{"compound": "Ge₅Si₂C₉", "space_group": "Pm, No. 6", "method": "optB88-vdW", "remark": "doubtful: it includes the strain energy of another functional's geometry", "formation energy [eV per atom]": 0.75}